| crystal | space group | functional | volume [Å³ per atom] |
|---|---|---|---|
| lanthanum tungsten nitride (LaWN₃) | Pna2₁, #33 | r2SCANh | 13 |
| CuNiO2 | C2 | r²SCAN | 9 |
| LiZnHB₂O₅ | P1, #1 | HSE | 10 |
| intermetallic LiMg₂Os₃ | R3̄m, #166 | r²SCAN | 16 |
| 4H-AlN | - | r²SCAN | 10 |
| lanthanum cobalt scandium iodide (LaCoSc₄I₈) | P4/m, #83 | r2SCAN+U+rVV10 | 35 |
| rubidium nickel fluoride (Rb₃NiF₆) | I4/m, #87 | r2SCAN+U | 18 |
| strontium nickel silicide (SrNiSi₂) | Cmcm, #63 | r²SCAN | 18 |
| cesium silver cobalt chloride (Cs₂AgCoCl₆) | Fm3̄m, #225 | r²SCAN | 26 |
| cadmium gallium aluminum telluride (CdGaAlTe₄) | C222₁, #20 | r2SCAN+rVV10 | 33 |
| manganese nickel gold antimonide (Mn₂NiAuSb₂) | I4̄2d, #122 | r²SCAN | 19 |
| rubidium osmium tantalum oxide (Rb₂OsTaO₆) | P6₃mc, #186 | r²SCAN | 14 |